{"formula": "Sr3Al2HfO8", "sg": "P-3m1", "xc": "r2SCAN with spin–orbit coupling", "energy separation of the spin-split valence bands [meV]": 0.00, "valence-band spin-splitting coefficient α [eV Å]": 0.00, "conduction-band spin splitting [meV]": 0.00, "conduction-band spin-splitting constant α [eV Å]": 0.00}
{"formula": "ClF4K5", "sg": "No. 166", "xc": "r2SCAN with spin–orbit coupling", "energy separation of the spin-split valence bands [meV]": 0.00, "valence-band spin-splitting coefficient α [eV Å]": 0.00, "conduction-band spin splitting [meV]": 0.00, "conduction-band spin-splitting constant α [eV Å]": 0.00}
{"formula": "Cs2F7Ta", "sg": "No. 15", "xc": "r2SCAN with spin–orbit coupling", "energy separation of the spin-split valence bands [meV]": 0.00, "valence-band spin-splitting coefficient α [eV Å]": 0.00, "conduction-band spin splitting [meV]": 0.00, "conduction-band spin-splitting constant α [eV Å]": 0.00}
{"formula": "Ba3N6SrTc2", "sg": "No. 164", "xc": "r2SCAN with spin–orbit coupling", "energy separation of the spin-split valence bands [meV]": 0.00, "valence-band spin-splitting coefficient α [eV Å]": 0.00, "conduction-band spin splitting [meV]": 0.00, "conduction-band spin-splitting constant α [eV Å]": 0.00}
{"formula": "BF2KO", "sg": "No. 14", "xc": "r2SCAN with spin–orbit coupling", "energy separation of the spin-split valence bands [meV]": 0.00, "valence-band spin-splitting coefficient α [eV Å]": 0.00, "conduction-band spin splitting [meV]": 0.00, "conduction-band spin-splitting constant α [eV Å]": 0.00}
{"formula": "K2Li3GaO4", "sg": "P21/c", "xc": "r2SCAN with spin–orbit coupling", "energy separation of the spin-split valence bands [meV]": 0.00, "valence-band spin-splitting coefficient α [eV Å]": 0.00, "conduction-band spin splitting [meV]": 0.00, "conduction-band spin-splitting constant α [eV Å]": 0.00}
{"formula": "C2H7N11", "sg": "No. 2", "xc": "r2SCAN with spin–orbit coupling", "energy separation of the spin-split valence bands [meV]": 0.00, "valence-band spin-splitting coefficient α [eV Å]": 0.00, "conduction-band spin splitting [meV]": 0.00, "conduction-band spin-splitting constant α [eV Å]": 0.00}
{"formula": "BaGa2S6Si", "sg": "No. 1", "xc": "r2SCAN with spin–orbit coupling", "energy separation of the spin-split valence bands [meV]": 6, "conduction-band spin splitting [meV]": 0.00}